Simulation summary

We ran LAK ΔSCF on r²SCAN geometries on a metal with a share of the trapped electrons at an O vacancy holding one H (charge -1; with two electrons trapped on metals) in amorphous oxide with a metal composition of In:Ga:Zn = 1:3:2 (remark: not checked against measurements; a learned potential made the glass; some sites may ionize in a larger cell; some sites include a lasting rearrangement of the glass; most sites are probably less stable than at charge +1) and found that its In 3d XPS BE shift variability between sites where the probed atom is In (1 SD, n = 13) is 0.27 eV and its Zn 2p XPS BE shift variability between sites where the probed atom is Zn (1 SD, n = 11) is 0.45 eV.